## monoclinic Ag2In2TeS3 [C2, monoclinic]
DFT-PBEsol results
mixing enthalpy with respect to I-42d AgInTe2 and I-42d AgInS2: 18.02 meV atom⁻¹

## orthorhombic HMnNiO3 [Cmc21, orthorhombic], V_Mn^0, calculated in a cell of 24 atoms
GAM results
total spin magnetic moment of the cell: 3 μ_B
largest on-site spin moment: 3.044 μ_B